Simulation summary

ωB97M-V//ωB97X-D3(BJ) gives the gas-phase ion-pair formation e⁻ + GeMe3(OAc) → GeMe2(OAc)⁺ + CH3⁻ + e⁻ (remark: not checked against measurements) a thermochemical threshold energy at 0 K of 9.06 eV.

r²SCAN-D4//ωB97X-D3(BJ) predicts that the gas-phase ion-pair formation e⁻ + AlMe(SiH3) → AlMe⁺ + SiH3⁻ + e⁻ (remark: not checked against measurements) has a thermochemical threshold energy at 0 K of 7.91 eV.

CCSD(T)//ωB97X-D3(BJ) predicts that the gas-phase dissociative electron attachment e⁻ + SiMe(OMe) → SiMe⁻ + OCH3 (remark: not checked against measurements) has a thermochemical threshold energy at 0 K of 3.92 eV.

CCSD(T)//ωB97X-D3(BJ) predicts that dissociative electron capture by HfF(OH)$_2$ in the gas phase giving HfF(OH) + OH⁻ (remark: not checked against measurements) has a thermochemical threshold energy at 0 K of 3.58 eV.

ωB97M-V//ωB97X-D3(BJ) gives the gas-phase dissociative electron attachment e⁻ + IrMe(CO)4 → Ir(CO)4⁻ + CH3 (remark: not checked against measurements) a thermochemical threshold energy at 0 K of -0.43 eV.

ωB97M-V//ωB97X-D3(BJ) gives dissociative electron capture by PH(NH$_2$) in the gas phase giving PH + NH$_2$⁻ (remark: not checked against measurements; a structure keeps a stray imaginary mode) a thermochemical threshold energy at 0 K of 2.72 eV.

B2GP-PLYP-D3(BJ)//ωB97X-D3(BJ) gives the gas-phase dissociative electron attachment e⁻ + GaCl(NMe2)2 → GaCl(NMe2) + NMe2⁻ (remark: not checked against measurements) a thermochemical threshold energy at 0 K of 2.70 eV.

B2GP-PLYP-D3(BJ)//ωB97X-D3(BJ) gives the gas-phase dissociative electron attachment e⁻ + V(NMe2)2 → V(NMe2) + NMe2⁻ (remark: not checked against measurements) a thermochemical threshold energy at 0 K of 2.81 eV.